First-principles data

We ran hybrid DFT (HSE06) on a regular C-C bond with added O near the interface of SiO2 on the polar faces of 4H-SiC (model 4) (depth 1.1 Å in the 4H-SiC, SiO2 on Si-face (0001), interface 1) (remark: one site in one model; a metastable level; the passivant doesn't stay bonded at the defect; the defect moves or rebonds away from this site; includes a wider rearrangement of the stack; this method missed its lab check) and found that its Fermi level above the 4H-SiC VBM at which charge states +2 and +1 have equal formation energy is 1.01 eV and its Fermi level above the 4H-SiC VBM at which charge states +1 and 0 have equal formation energy is 0.61 eV.